Calculated properties

Within r2SCAN+rVV10, Zn(0001) on MgO(001) (rock salt structure) (remark: this method failed a lab check: a work of adhesion's change between two substrates) is found to have an interfacial cleavage energy of 0.580 J m-2, a W_adh (upper limit 2 × metal surface energy) of 0.585 J m-2 and a Young contact angle θ_Y of 89.3 degrees.